ruthenium (space group P63/mmc, No. 194), W impurity on the (0001) surface, unreconstructed, with the A step (close-packed, with a square microfacet), on the vicinal (01-19) surface with terraces 10.5 Å wide on average, between A and B steps in turn, one W per 8.1 Å of step, with W as an adatom on the terrace, in an hcp hollow by PBEsol => magnetic moment on the W atom 0.0 μ_B
iridium (space group Fm-3m, No. 225), W impurity on the (111) surface, unreconstructed, with the B step (close-packed, with a triangular microfacet), on the vicinal (332) surface with terraces 12.5 Å wide, one W per 8.1 Å of step, with W in place of a top-layer Ir atom in the terrace's middle by RPBE on rescaled PBEsol geometries => magnetic moment on the W atom 0.0 μ_B